DFT results

Formula; Space group; Case; Theory; Work function [eV]
orthorhombic TiCo6Al5; Cmmm, #65; (010) facet, d_slab = 12.0 Å; HSE06 hybrid DFT; 4.87
Ti2Ag; I4/mmm; (101) surface, 11.3 Å film; DFT (PBEsol); 3.50